Calculated properties

Calculations on bis(ethylcyclopentadienyl)ruthenium adsorbed on a full inhibitor layer of 1,3-dimethylimidazol-2-ylidene (bound by IMe + H* → C5H9N2*; 0.7 per nm²) on SiOCH, modeled as methylated amorphous SiO$_{2}$ with 2.8 Si-CH$_{3}$ and 1.4 OH per nm² (1.45 nm² cell, gas at 10 Pa) with transition-state theory on optB88-vdW//r2SCAN+rVV10 (remark: not checked against measurements; one patch of a glass that a learned potential made; the slab may have a lower form; with estimated vibrations) yield a log₁₀ of the equilibrium fractional surface coverage of the undissociated molecule at 250 °C, reactions excluded of -4.1.